r2SCAN+U gives gadolinium copper titanium oxide (Gd<sub>2</sub>CuTiO<sub>6</sub>) [P2<sub>1</sub>/c] a ΔH<sub>f</sub> of -3.1 eV per atom.

DFT-HSE06 gives cesium palladium telluride (Cs<sub>2</sub>PdTe) [Cmcm] a ΔH<sub>f</sub> of -0.8 eV per atom.

DFT-r2SCAN predicts that ScTiCN [P4/mmm] has a ΔH<sub>f</sub> of -1.5 eV per atom.

DFT-PBEsol predicts that ordered Hf<sub>0.5</sub>Ti<sub>0.5</sub>Nb [F-43m] has a ΔH<sub>f</sub> of 0.1 eV per atom.

DFT-r2SCAN predicts that TiZn2Al [P4/mmm] has a ΔH<sub>f</sub> of -0.4 eV per atom.

DFT-r2SCAN predicts that terbium gallium oxide (Tb<sub>4</sub>Ga<sub>2</sub>O<sub>9</sub>) [P2<sub>1</sub>/c] has a ΔH<sub>f</sub> of -3.3 eV per atom.

DFT-r2SCAN predicts that Fe3Co4Si [Im-3m] has a ΔH<sub>f</sub> of -0.3 eV per atom.

r2SCAN+rVV10 gives BiCd<sub>2</sub>SbI<sub>4</sub> [R3m] a ΔH<sub>f</sub> of -0.5 eV per atom.

DFT-r2SCAN predicts that CaAu [Pm-3m] has a ΔH<sub>f</sub> of -0.8 eV per atom.

r2SCAN+rVV10 predicts that SrPo<sub>2</sub>O<sub>2</sub>(BO<sub>3</sub>)<sub>2</sub> [R-3m] has a ΔH<sub>f</sub> of -2.0 eV per atom.

r2SCANh predicts that BaAu2SiTe4 [I222] has a ΔH<sub>f</sub> of -0.7 eV per atom.

r2SCAN+rVV10 gives (NO)(CO<sub>2</sub>)(BF<sub>4</sub>) [P2<sub>1</sub>/m] a ΔH<sub>f</sub> of -1.8 eV per atom.